{"compound": "CuAgV4C2", "space_group": "P-6m2", "method": "DFT-r2SCAN", "phonon-limited resistivity at 300 K [μΩ cm]": 41.2}
{"compound": "Al4Ni3Pt", "space_group": "Im-3m", "method": "DFT-PBEsol", "phonon-limited resistivity at 300 K [μΩ cm]": 9.7}
{"compound": "Al6CuIr", "space_group": "P4/mmm", "method": "DFT-r2SCAN", "phonon-limited resistivity at 300 K [μΩ cm]": 12.1}
{"compound": "ordered ZrCuGe0.5Si0.5Sb", "space_group": "P-4m2", "method": "DFT-r2SCAN", "phonon-limited resistivity at 300 K [μΩ cm]": 27.7}
{"compound": "Pt7Zn", "space_group": "Fm-3m", "method": "DFT-r2SCAN", "phonon-limited resistivity at 300 K [μΩ cm]": 10.4}
{"compound": "Zr2CO", "space_group": "R-3m", "method": "DFT-r2SCAN", "phonon-limited resistivity at 300 K [μΩ cm]": 17.0}
{"compound": "Pt3In", "space_group": "P63/mmc", "method": "DFT-PBEsol", "phonon-limited resistivity at 300 K [μΩ cm]": 31.4}
{"compound": "Nb4MoCN4", "space_group": "P3m1", "method": "DFT-PBEsol", "phonon-limited resistivity at 300 K [μΩ cm]": 37.0}
{"compound": "Pd2Ta", "space_group": "Immm", "method": "DFT-PBEsol", "phonon-limited resistivity at 300 K [μΩ cm]": 13.9}
{"compound": "Ba2AuAl7", "space_group": "P-4m2", "method": "DFT-PBEsol", "remark": "doubtful", "phonon-limited resistivity at 300 K [μΩ cm]": 40.3}
{"compound": "WTiTa2C3", "space_group": "R3m", "method": "DFT-r2SCAN", "phonon-limited resistivity at 300 K [μΩ cm]": 88.6}
{"compound": "AgPtCd2", "space_group": "Pmmm", "method": "DFT-PBEsol", "phonon-limited resistivity at 300 K [μΩ cm]": 5.9}
{"compound": "AuPt3", "space_group": "Cmmm", "method": "DFT-PBEsol", "phonon-limited resistivity at 300 K [μΩ cm]": 7.9}
{"compound": "Nb3HfCN3", "space_group": "P3m1", "method": "DFT-r2SCAN", "phonon-limited resistivity at 300 K [μΩ cm]": 51.4}
{"compound": "CaZrP", "space_group": "P4/nmm", "method": "DFT-r2SCAN", "phonon-limited resistivity at 300 K [μΩ cm]": 18.9}
{"compound": "Al2CuAg", "space_group": "Pmm2", "method": "DFT-PBEsol", "phonon-limited resistivity at 300 K [μΩ cm]": 7.7}
{"compound": "Ru2SiP", "space_group": "P4/mmm", "method": "DFT-r2SCAN", "phonon-limited resistivity at 300 K [μΩ cm]": 27.4}
{"compound": "MoNbTa", "space_group": "Imma", "method": "DFT-r2SCAN", "phonon-limited resistivity at 300 K [μΩ cm]": 16.9}
{"compound": "ReTi2B2", "space_group": "P4/mbm", "method": "DFT-r2SCAN", "phonon-limited resistivity at 300 K [μΩ cm]": 11.4}
{"compound": "YGeTe", "space_group": "P4/nmm", "method": "DFT-PBEsol", "phonon-limited resistivity at 300 K [μΩ cm]": 48.9}
{"compound": "ZnScY2", "space_group": "P4mm", "method": "DFT-PBEsol", "phonon-limited resistivity at 300 K [μΩ cm]": 75.8}
{"compound": "In2Ni2Ge", "space_group": "P-3m1", "method": "DFT-r2SCAN", "phonon-limited resistivity at 300 K [μΩ cm]": 14.6}
{"compound": "Mo2V3", "space_group": "R-3m", "method": "DFT-r2SCAN", "phonon-limited resistivity at 300 K [μΩ cm]": 13.8}
{"compound": "Zr2O", "space_group": "P-3m1", "method": "DFT-PBEsol", "phonon-limited resistivity at 300 K [μΩ cm]": 28.4}